DFT results

Within hybrid DFT (HSE06), a cadmium-on-chromium substitution (Cd_Cr) in CrRh3 [Pm-3m] (substituted fraction x = 1/8) (remark: doubtful) is found to have a ΔE_sub of 0.75 eV.
Within DFT (r2SCAN), Fe substituting for P in CuPN2 [I-42d] (1 in 8) (remark: doubtful) is found to have a ΔE_sub of 1.87 eV.
A sulfur-on-oxygen substitution (S_O) in Sc3PdO [Cmcm] (substituted fraction x = 1/6) was studied in r2SCAN+rVV10, where its ΔE_sub equals 2.82 eV.
A germanium-on-silicon substitution (Ge_Si) in Cu2ZnSiSe2Te2 [C2] (substituted fraction x = 1/4) was studied in DFT (LDA) (remark: doubtful: it includes the strain energy of another functional's geometry), where its ΔE_sub equals 0.22 eV.
Within BLYP, Cr substituting for Nb in Nb [Im-3m] (1 in 32) (remark: doubtful: it includes the strain energy of another functional's geometry) is found to have a ΔE_sub of 0.41 eV.
A carbon-on-boron substitution (C_B) (site 1 of 3) in NbVMo2B4 [Amm2] (substituted fraction x = 1/12) was studied in r2SCAN+SOC (remark: doubtful: it includes the strain energy of another functional's geometry), where its ΔE_sub equals 1.99 eV.
Within DFT-PBEsol, an yttrium-on-silver substitution (Y_Ag) in Ti2Ag [I4/mmm] (substituted fraction x = 1/9) is found to have a ΔE_sub of 1.26 eV.
Within hybrid DFT (HSE06), an iridium-on-lead substitution (Ir_Pb) in PbSe2 [I4/mcm] (substituted fraction x = 1/8) (remark: doubtful: it includes the strain energy of another functional's geometry) is found to have a ΔE_sub of 2.22 eV.